Simulation summary

compound; symmetry; system; method; remark; surface energy σ [J/m2]
hexagonal Zr4InGeN2(11-20) slab; P-6m2, hexagonal; 8.1 Å slab; r²SCAN; -; 1.7
trigonal RhPd(11-20) slab; P3m1, trigonal; 5.4 Å slab; HSE06; doubtful: it includes the strain energy of another functional's geometry; 2.0
cubic Ba2P(001) slab; Fd-3m, cubic; 13.1 Å slab; HSE06; doubtful: it includes the strain energy of another functional's geometry; 0.3
trigonal CsGaBiH(11-20) slab; P3m1, trigonal; 6.8 Å slab; r²SCAN; -; 0.3
orthorhombic V7Ru5(010) slab; Cmmm, orthorhombic; 6.3 Å slab; HISS; doubtful: it includes the strain energy of another functional's geometry; 2.9
orthorhombic Ti2NbIn(001) slab; Cmcm, orthorhombic; 9.4 Å slab; PBEsol; -; 2.0
hexagonal ZrPdAg(10-10) slab; P63/mmc, hexagonal; 12.3 Å slab; HSE06; doubtful: it includes the strain energy of another functional's geometry; 1.8
Pd4As; P-421c; (101) surface, 7.6 Å film; r²SCAN; -; 1.5